Computed values

| Compound | Symmetry | Method | Result |
|---|---|---|---|
| intermetallic Ba2Au4Zn3Bi | P-4m2, tetragonal | DFT-r2SCAN | mean Bader charge (Ba) 1.35 e; mean Bader charge (Au) -0.89 e; mean Bader charge (Zn) 0.29 e; mean Bader charge (Bi) -0.01 e |
| ytterbium mercury fluoride YbHgF4 | P4/mmm, tetragonal | DFT-r2SCAN | mean Bader charge (Yb) 2.18 e; mean Bader charge (Hg) 0.98 e; mean Bader charge (F) -0.79 e |
| strontium silver copper fluoride SrAgCu2F8 | I-4, tetragonal | r2SCAN+U | mean Bader charge (Ag) 1.33 e; mean Bader charge (Sr) 1.73 e; mean Bader charge (Cu) 1.41 e; mean Bader charge (F) -0.73 e |
| scandium telluride ScTe3 | Cmcm, orthorhombic | r2SCAN+rVV10 | mean Bader charge (Sc) 1.65 e; mean Bader charge (Te) -0.55 e |
| TiMo2Se4S2 | P3m1 | r2SCAN+rVV10 | mean Bader charge (Ti) 1.78 e; mean Bader charge (Mo) 1.07 e; mean Bader charge (Se) -0.52 e; mean Bader charge (S) -0.91 e |
| AcIO4 | P2_1/c, monoclinic | DFT-r2SCAN | mean Bader charge (Ac) 2.36 e; mean Bader charge (I) 2.67 e; mean Bader charge (O) -1.26 e |
| cupric selenite | P2_1/m, monoclinic | r2SCAN+U+rVV10 | mean Bader charge (Cu) 1.20 e; mean Bader charge (Se) 2.09 e; mean Bader charge (O) -1.10 e |
| intermetallic SrMg3Ag9 | C2/m, monoclinic | DFT-r2SCAN | mean Bader charge (Sr) 1.40 e; mean Bader charge (Mg) 1.50 e; mean Bader charge (Ag) -0.65 e |
| barium magnesium platinum antimonide Ba2MgPt4Sb3 | P-4m2, tetragonal | DFT-r2SCAN | mean Bader charge (Ba) 1.29 e; mean Bader charge (Mg) 1.53 e; mean Bader charge (Pt) -1.22 e; mean Bader charge (Sb) 0.25 e |
| magnesium zinc nitride MgZn2N2 | P-3m1, trigonal | DFT-r2SCAN | mean Bader charge (Mg) 1.73 e; mean Bader charge (Zn) 0.94 e; mean Bader charge (N) -1.80 e |
| gadolinium iridium silicide GdIrSi | Pnma, orthorhombic | DFT-r2SCAN | mean Bader charge (Gd) 1.52 e; mean Bader charge (Ir) -1.67 e; mean Bader charge (Si) 0.15 e |
| rubidium thallium indium oxide Rb2TlInO4 | P2/m, monoclinic | DFT-r2SCAN | mean Bader charge (Rb) 0.83 e; mean Bader charge (Tl) 1.50 e; mean Bader charge (In) 1.87 e; mean Bader charge (O) -1.25 e |
| Sc4FeGe8 | Pmm2 | DFT-r2SCAN | mean Bader charge (Sc) 1.52 e; mean Bader charge (Fe) -0.27 e; mean Bader charge (Ge) -0.73 e |
| Ca2CePaP4 | P2/m | DFT-r2SCAN | mean Bader charge (Ca) 1.45 e; mean Bader charge (Ce) 1.69 e; mean Bader charge (Pa) 2.01 e; mean Bader charge (P) -1.65 e |
| Zr6C4As | Cmcm, orthorhombic | DFT-r2SCAN | mean Bader charge (Zr) 1.71 e; mean Bader charge (C) -2.12 e; mean Bader charge (As) -1.75 e |
| filled skutterudite YbFe4P12 | - | DFT-r2SCAN | mean Bader charge (Yb) 1.58 e; mean Bader charge (Fe) 0.30 e; mean Bader charge (P) -0.23 e |
| CsCr(NH3)6(ClO4)2Cl2 | R-3, rhombohedral | r2SCAN+U+rVV10 | mean Bader charge (Cs) 0.92 e; mean Bader charge (Cr) 1.79 e; mean Bader charge (O) -1.07 e; mean Bader charge (N) -1.21 e; mean Bader charge (H) 0.44 e; mean Bader charge (Cl) 1.28 e |
| BaPt(CN)4·4H2O | C2/c, monoclinic | r2SCAN+rVV10 | mean Bader charge (Ba) 1.71 e; mean Bader charge (Pt) 0.65 e; mean Bader charge (C) 0.88 e; mean Bader charge (O) -1.24 e; mean Bader charge (N) -1.47 e; mean Bader charge (H) 0.62 e |
| ThP2S6 | P4_2/m, tetragonal | r2SCAN+rVV10 | mean Bader charge (Th) 2.39 e; mean Bader charge (P) 1.35 e; mean Bader charge (S) -0.85 e |
| cesium rubidium titanium oxide CsRbTiO3 | C2/c, monoclinic | DFT-r2SCAN | mean Bader charge (Cs) 0.84 e; mean Bader charge (Rb) 0.83 e; mean Bader charge (Ti) 2.23 e; mean Bader charge (O) -1.30 e |
| TlGdP4O12 | C2/c | DFT-r2SCAN | mean Bader charge (Tl) 0.87 e; mean Bader charge (Gd) 2.37 e; mean Bader charge (P) 3.88 e; mean Bader charge (O) -1.56 e |
| NaErWMoO8 | I-4, tetragonal | DFT-r2SCAN | mean Bader charge (Na) 0.90 e; mean Bader charge (Er) 2.32 e; mean Bader charge (W) 3.02 e; mean Bader charge (Mo) 2.77 e; mean Bader charge (O) -1.13 e |
| sodium zinc rhodium fluoride NaZnRhF6 | P-31c, trigonal | DFT-r2SCAN | mean Bader charge (Na) 0.92 e; mean Bader charge (Zn) 1.51 e; mean Bader charge (Rh) 1.66 e; mean Bader charge (F) -0.68 e |
| gold indium silicide Au6In2Si | R-3m, rhombohedral | DFT-r2SCAN | mean Bader charge (Au) -0.43 e; mean Bader charge (In) 0.79 e; mean Bader charge (Si) 1.01 e |